DFT results

In₂Ga₃AlP₆ (Cm) / PBEsol / mean P-site bond distance (CN = 4) 2.422 Å
Ti₃AlN₄ (R3̄m) / rVV10 (remark: doubtful: it includes the strain energy of another functional's geometry) / formation energy per atom -1.60 eV per atom
TiNbRu2 (Fm-3m) / r2SCAN / bulk modulus B0 242 GPa
MgCdZn₆O₈ (Cm), +1% (001) biaxial strain, out-of-plane dimension fixed / PBEsol / harmonic average of the effective mass of holes over crystal directions 0.444 m_0 / ΔE vs. the undeformed cell 2.180 meV/atom / ⟨σ∥⟩ (tension positive) 2.800 GPa
BaCa2As2 (P-3m1) / LDA / elastic tensor component C33 54.27 GPa / elastic tensor component C44 32.33 GPa
Sr₂TiIrO₆ (I4/m) / PBE (remark: doubtful: the average over energy may be far from the value at the Fermi level itself, and can even change the other way) / density of states within about 0.4 eV of the Fermi energy 0.357 states/eV per atom
γ-Li3AsO4 (Pnma), +1.5% biaxial strain in the (001) plane, other dimensions held / PBE / mean NN distance 1.825 Å / shortest center-to-vertex distance in the As coordination polyhedron 1.724 Å / longest As–X distance (X = first-shell neighbor) 1.733 Å
beta-trisilicon tetranitride (P6₃/m), biaxially strained by -2.4% in the (0001) plane / non-SCC DFTB (tight binding) / lowest q = 0 optical phonon frequency ν_opt (minus sign if imaginary) 106.9 1/cm